DFT results

According to GGA-PBEsol, TiGaAl (space group I4<sub>1</sub>/amd, No. 141) has an electronic density of states near the Fermi level (within about 0.4 eV) of 0.448 states/eV per atom.
At the N12-SX level, InPbClI2 (space group Cmcm) shows a theoretical lowest direct bandgap of 2.897 eV.
At the AM05 level, a sulfur-on-oxygen substitution (site 7 of 7) in La<sub>2</sub>Zr<sub>2</sub>GeO<sub>9</sub> (space group C2/m, No. 12) (1 in 18) shows a theoretical width of the largest electronic gap close to E<sub>F</sub> of 3.449 eV and a theoretical ε(lowest unoccupied) − ε(highest occupied) of 3.449 eV.
At the r²SCAN+rVV10 level, the (001) α-PbCl2-type MnF<sub>2</sub> surface (13.7 Å film) (remark: not the ground state) shows a maximum local spin moment of 4.413 μB.